Calculated properties

Within harmonic transition-state theory on optB88-vdW//rev-vdW-DF2, *CHCHCHCCHCH → *CHCHCCHCHC + *H over Rh(100) (remark: the same calculation in rev-vdW-DF2 missed its lab check on barriers) is found to have a log10 k_fwd (s⁻¹) at 200 °C of 7.1, a log10 k_fwd (s⁻¹) at 300 °C of 8.2, a log10 k_fwd (s⁻¹) at 400 °C of 9.0 and a log10 of the reverse rate coefficient in s⁻¹ per surface site at 300 °C, for unit coverages of the reacting species of 6.3.
gaseous Ta(NtBu)(OH)2 (name: (tert-butylimido)dihydroxotantalum) was studied in G0W0@ωB97X-D3(BJ)//ωB97X-D3(BJ) (remark: not checked against measurements), where its binding energy of occupied level 7, counted from the highest, with levels of like energy grouped equals 12.1 eV, its binding energy of occupied level 8, counted from the highest, with levels of like energy grouped equals 12.1 eV, its binding energy of occupied level 9, counted from the highest, with levels of like energy grouped equals 12.4 eV, its binding energy of occupied level 10, counted from the highest, with levels of like energy grouped equals 12.9 eV, its binding energy of occupied level 11, counted from the highest, with levels of like energy grouped equals 13.1 eV and its binding energy of occupied level 12, counted from the highest, with levels of like energy grouped equals 13.7 eV.
Within LC-ωPBE-D3(BJ)/SMD//B3LYP-D4, the formation of SiHF(ONH2)(SiH3) and SiH4 from SiHF(SiH3)2 and NH2OH in aqueous solution (in pure water, 1 M undissociated molecules, continuum solvation only) (remark: checked against only a few measurements) is found to have a reaction Gibbs energy ΔrG at 25 °C of -86.1 kJ/mol.
Vacancy-mediated bismuth diffusion in trimolybdenum silicide (Pm-3n, #223) (Mo sublattice, paired with V_Mo, rich limits at the elemental references or the onset of spontaneous vacancy formation, other compounds not considered) was studied in RPBE on r²SCAN geometries (remark: the same calculation in r2SCAN missed its lab check; an upper bound; diffusion in real samples may be far faster), where its Q with thermal equilibrium vacancies (Mo-rich limit) equals 3.38 eV and its Q with thermal equilibrium vacancies (Si-rich limit) equals 2.97 eV.
a single Pb adatom on Pt(100) was studied in r²SCAN+rVV10 (remark: this method missed its lab check on metal adatoms), where its adatom binding energy relative to the free atom (negative = bound) equals -5.651 eV.
Within ωB97X-D3(BJ), the gas-phase oxidative addition Ru(PhEt) + HBr → RuH(PhEt)Br (PhEt: ethylbenzene) is found to have a net atomic charge of Ru in the product from Hirshfeld population analysis of 0.30 e.
the reaction MoHCp(CO)* → MoH(Cp)* + CO* on Mo(110) was studied in harmonic transition-state theory on RPBE//rev-vdW-DF2 (remark: an adsorbate's ring lies on the surface, and has nearly left its metal; only an estimate, as no saddle converged), where its log10 of the reverse rate coefficient in s⁻¹ per surface site at 300 °C, for unit coverages of the reacting species equals 13.1.
C_Si close to the SiO2–Si3N4 interface (d = 1.8 Å from interface 2 into a-SiO2, first shell 1 N / 3 O) was studied in r²SCAN (remark: one site in one model; one charge is only metastable; includes a wider rearrangement of the stack; its depth differs with its charge; the same calculation in HSE06 missed its lab check), where its Fermi level above the amorphous Si3N4 VBM at which charge states 0 and -1 have equal formation energy equals 5.08 eV.
Within transition-state theory with Eckart tunneling on r²SCAN-D4//ωB97X-D3(BJ), the gas-phase protolysis Ta(OH)I4 + H2O → Ta(OH)2I3 + HI (remark: the same calculation in ωB97M-V missed its lab check on rates) is found to have a log10 k_HPL at 100 °C (k in cm³/molecule/s) of -13.5, a log10 k_HPL at 200 °C (k in cm³/molecule/s) of -13.6, a log10 k_HPL at 300 °C (k in cm³/molecule/s) of -13.6 and a log10 k_HPL at 400 °C (k in cm³/molecule/s) of -13.6.
the product complex of the gas-phase ligand exchange SnCl2 + BBr3 → SnBrCl + BBr2Cl (singlet) was studied in ωB97X-D3(BJ), where its relative entropy at 298 K and 1 bar (vs. separated reactants) equals -170.0 J/(mol K), its Sn–Br bond length (additional bond between the reactants) equals 2.74 angstrom, its Mayer bond order for the additional inter-reactant Sn-Br bond equals 0.53 and its net charge of the first reactant fragment from Hirshfeld population analysis equals 0.06 e.
Within ωB97M(2) with measured sublimation enthalpies, the reaction Ir(hfac)(CO)2(g) + 9/2 CH3CH2OH(g) → Ir(s) + 9/2 CH3CHO(g) + 3/2 C2H2(g) + 4 CO(g) + 1/2 H2(g) + 6 HF(g) (hfac: hexafluoroacetylacetonate) (remark: the same calculation in ωB97M-V missed its lab check) is found to have a 298 K reaction enthalpy of 5.68 eV.
Within DD-PBE0 on HSE06 geometries, Si on B's site next to Si on B's site in h-BN (P63/mmc) (at the measured lattice, charge +1, spin 1/2, about C1 symmetry, nucleus: Si with 4 N at 1.65 to 1.93 Å, part of the defect, 2.81 Å from the atom with the most spin) (remark: the isotropic part lacks core polarization) is found to have a Fermi-contact hyperfine coupling a for silicon-29 of 2.78 MHz and an anisotropic ²⁹Si hyperfine constant b (A∥ = a + 2b) of -0.74 MHz.
A Ga atom (bonded to 4 O; 3.72 Å from the defect) at an O vacancy (charge +2; the missing O was bonded to 3 In and 1 Zn; nearest metals In at 2.3 Å, In at 2.3 Å, In at 2.4 Å, Zn at 2.8 Å and Zn at 3.3 Å) in amorphous InGaZnO_x (In/Ga/Zn molar ratio 2/1/3) was studied in LAK on r²SCAN geometries (remark: such values missed their lab check; a learned potential made the glass), where its ⁷¹Ga QCC (C_Q) equals -11.4 MHz.
The band of the Si-O stretch of OH bonded to Si (mixed with the motion of the slab's own bonds; one mode per cell) at the reacting site after the step O-H* + O-SiCl3* → (O)2SiCl2* + HCl (earlier: SiCl4 binds at O-H and loses Cl as HCl) on amorphous SiO2 with 4.1 OH per nm² (1.5 nm² cell) was studied in GGA-PBEsol (remark: not checked against measurements; one small patch, and a learned potential made the glass; the product may have lower forms; rough, from few k-points), where its infrared intensity per cell, sum of the two in-plane polarizations equals 310 km/mol.
Within r²SCAN+rVV10 with HSE06 band edges, a platinum interstitial (Pt_i) in GaAlSb2 (P-4m2, #115) (ordered alloy, under the most favorable growth conditions for the defect, Δμ_Pt = -1.91 eV relative to the elemental phase) (remark: a lower state may be missing; not checked against measurements) is found to have a formation energy at the VBM for charge state 0 of 2.67 eV, a formation energy at the VBM for charge state -1 of 4.14 eV, a formation energy at the VBM for charge state -2 of 5.30 eV and a defect formation energy at mid-gap of 2.67 eV.
A fluorine interstitial (F_i) in anosovite-type tantalum(V) nitride (at Δμ(F) = -3.83 eV vs. the element) was studied in r²SCAN with HSE06 band edges (remark: a lower state may be missing; the guest may have taken a host atom's site; an unsure finite-size correction; not checked against measurements), where its formation energy at the VBM for charge state +5 equals -2.36 eV.
Within r²SCAN, wz-CdS (P6_3mc) with 1.39% Br substitution on the S sublattice, 2.8×10²⁰ cm⁻³ (non-SOC calculation, ordered array of charge-neutral dopants, undoped r2SCAN+rVV10 cell parameters) (remark: the same calculation in HSE06 missed its lab check) is found to have a Burstein–Moss shift of the undoped host at the same electron concentration in the rigid-band approximation of 0.768 eV, a m*e,opt of the undoped host in the RBA at matched carrier density of 0.305 m_e and a bare plasma frequency ωp of the pristine host under rigid-band n-type doping to the same carrier density of 1.12 eV.
The recoil ejection of WCl from the surface of (110)-oriented tungsten with 1.2 × 10¹⁴ chlorine atoms/cm² added to its bare surface (WCl incl. shared ligands, outward surface-normal recoil of 11.95 eV (one trajectory), 10 W-W and 2 Cl-W surface bonds, W 1.91 Å below the top atom, 0.85 nm² cell, 0 K) was studied in r²SCAN molecular dynamics, where its displacement of the most displaced slab atom as the departing WCl clears the surface equals 0.19 angstrom.
The reaction 1/2 Br2(g) → Br(surface) on InP(110) + 16.3 Br/nm² (adsorbed on the bare surface) (surface unit cell of 1.47 nm²) was studied in RPA@PBEsol//r²SCAN+rVV10 (remark: r2SCAN+rVV10 missed its lab check on metals; a lower structure may exist; a rebuilt layer, which a real surface needn't reach), where its mean reaction energy between zero coverage and this coverage equals -1.13 eV.
Within PBEsol on HSE06 geometries, the sulfur–carbon complex (S_O–C_O) in monoclinic gallium oxide (charge +1, spin 1/2, on the O site with 3 Ga at a mean 1.91 Å and the O site with 3 Ga at a mean 1.91 Å, about C1 symmetry, nucleus: Ga with 3 O at 1.80 to 1.82 Å and 1 S at 2.23 Å, 3.14 Å from the atom with the most spin) (remark: this charge is never the stable one) is found to have a ⁶⁹Ga quadrupole coupling constant of 27.8 MHz and a local spin population from Voronoi analysis of 0.009 electrons.
Within RPBE at r²SCAN's lattice, Li on Zn's site next to Si on Zn's site in wurtzite ZnO (P63mc) (charge +1, Cs symmetry, local vibrational mode: the 2nd highest of 8 found about its light atoms, mainly a stretch of O-Si) (remark: its lab check passed, but had no case like this; further local modes may be missing) is found to have a harmonic vibrational frequency of 818 cm^-1.
the step Si2H6* + F* -> SiH3SiH2* + HF* on Si-terminated tetragonal MoSi2(112) at 14.5 F per nm² precoverage (1.24 nm² surface supercell) was studied in harmonic transition-state theory on RPBE//rev-vdW-DF2 (remark: the surface itself rearranges; an adsorbed state may be short-lived; the layer rearranges into a higher form than its reference, and a lower one may exist; the layer has a lower arrangement that the search missed; the barrier may be too high, as the path starts above the reactants' lowest state; may include a further rebuilding of the surface), where its log10 of the reverse rate coefficient in s⁻¹ per surface site at 300 °C, for unit coverages of the reacting species equals -2.8.
Within HSE06-D3(BJ)//r²SCAN+rVV10, the etch step *OH + *OH → *O + H2O(g) (H2O forming from OH and a neighbouring OH; once the site has reacted with 2 HF) on α-Al2O3 (1-102) surface without adsorbates (1.22 nm² supercell) (remark: not checked against measurements; other bonds change too; the initial surface may have a lower form) is found to have a reaction energy (to the separated products, at the best site found) of 2.17 eV.
The vacancy–silicon complex (V_O–Si_La) in A-lanthanum oxide (charge 0, spin 1/2, on the O site with 4 La at a mean 2.39 Å, about Cs symmetry, nucleus: O with 4 La at 2.33 to 2.43 Å, 2.43 Å from the atom with the most spin, mean of 2 alike) was studied in DD-PBE0 on HSE06 geometries (remark: this charge is never the stable one), where its ¹⁷O isotropic hyperfine coupling constant equals -2.46 MHz, its electron–nuclear dipolar coupling constant T for ¹⁷O (A∥ = A_iso + 2T) equals -3.66 MHz, its oxygen-17 quadrupole coupling constant (QCC) equals 0.95 MHz and its local spin population from Voronoi analysis equals 0.077 electrons.